First-principles data

At the r2SCAN meta-GGA level, layered hexagonal (held flat) GaN with Mg on 16.7% of the cation sites and Zr on 16.7% of the cation sites (clamped to the wurtzite phase's (0001) plane at +2% biaxial strain, one quasi-random Ga32Mg8Zr8N48 cell) (remark: not checked against measurements) shows an energy above the wurtzite film of 245.7 meV per formula unit.